crystal, space group, case, measured, method, remark, result
orthorhombic PbPt5, No. 65, -, -, PET-OMAD-S (machine-learned potential), without LO-TO splitting, highest optical phonon frequency at Γ 166 cm^-1
BaLa2SnO6, R3, -, -, r2SCAN, -, "lowest q = 0 optical phonon frequency ν_opt (minus sign if imaginary) 82.84 cm^-1; relative permittivity εr (electronic contribution, averaged over directions) 4.021; isotropically averaged refractive index n(λ → ∞) 2.005; birefringence Δn (ne − no) -0.070"
LaAuN, P4/nmm, -, -, PBEsol, -, room-temperature resistivity 33.1 uOhm cm
orthorhombic In2Co3Ge2, No. 71, -, -, r2SCAN, without LO-TO splitting, highest optical phonon frequency at Γ 286 cm^-1
rhombohedral MgCaSe2, No. 166, -, -, HSE06, -, calculated minimum direct band gap 3.611 eV; harmonic mean of the directional hole effective masses 0.404 m_e
monoclinic ordered GaSe0.5S0.5, No. 8, -, -, LDA, doubtful: it includes the strain energy of another functional's geometry, E_form -0.59 eV/atom
CsKPdGe2, P-6m2, -, -, r2SCAN, without LO-TO splitting, highest optical phonon frequency at Γ 397 cm^-1
Au2CaSnS3Te, Cm, -, -, PBEsol, -, Debye characteristic temperature from elastic data 153.0 K
B2ClBr5, Pm, -, -, r2SCAN+D3(BJ), -, lowest q = 0 optical phonon frequency ν_opt (minus sign if imaginary) 30.37 cm^-1
HfTiMnRh, P4mm, -, -, HSE06, -, C13 106.1 GPa; C33 382.0 GPa; C44 90.73 GPa; VRH Poisson's ratio 0.274; isotropic aggregate VP 5.594 km/s; aggregate shear-wave velocity VS 3.122 km/s
hexagonal ZnO (zinc oxide), No. 186, +0.5% isotropic strain within the (11-20) plane, "unstrained ZnO (phase not stated): band gap = 3.37 eV (direct, bulk, approximate)", HSE06, -, calculated energy gap 2.38 eV
orthorhombic Al3AuPd5Zr3, No. 44, -, -, r2SCAN, -, average distance d_avg from Pd to the 8 nearest atoms 2.793 Å
Sc3BiSe4Cl4, Cm, -, -, rVV10, -, compression modulus 27 GPa
SrCa3Pb6Ga2, R3m, -, -, r2SCAN+SOC, -, cell volume per atom 29.8 Å^3/atom
tetragonal CdGeSe2, No. 123, -, -, HSE06, -, lowest q = 0 optical phonon frequency ν_opt (minus sign if imaginary) -121.0 cm^-1
Ti2MoWGe4Si4, C222, -, -, PET-MAD-S 1.6 (machine-learned potential), -, compression modulus 156 GPa